{"compound": "Ga1 O3 Sc1", "space_group": "#194", "method": "HSE", "theoretical smallest valence-to-conduction band separation at the same k-point [eV]": 4.80, "density ρ [g/cm3]": 4.92, "decomposition energy (negative if stable) [meV per atom]": 12}
{"compound": "Ba1 Cd6 Rb1 Sr1", "space_group": "#44", "method": "r²SCAN", "density ρ [g/cm3]": 5.79, "E_coh per atom [eV atom⁻¹]": 1.47, "DOS at the Fermi level [per eV per atom]": 0.75}
{"compound": "I10 Ni1 Y6", "space_group": "#2", "method": "HSE", "theoretical smallest valence-to-conduction band separation at the same k-point [eV]": 0.98}
{"compound": "Cu1 Ge1 Hf1", "space_group": "#194", "system": "spin-paired calculation", "method": "r²SCAN", "bulk modulus B0 [GPa]": 149}